Cu2Ni2CsSe2 (010) surface (Cmmm), ISPIN = 1
functional: DFT (PBE)
surface energy per unit area: 0.21 J/m²

omega-WB2 (0001) surface
functional: DFT (r2SCAN)
surface energy per unit area: 2.95 J/m²

Li2La3Rh7 (R-3m), (0001) surface, another cut
functional: DFT (r2SCAN)
remark: perhaps lowered by a distortion
surface energy per unit area: 1.18 J/m²

La3Ca (110) surface (Pm-3m)
functional: DFT (PBE)
surface energy per unit area: 0.74 J/m²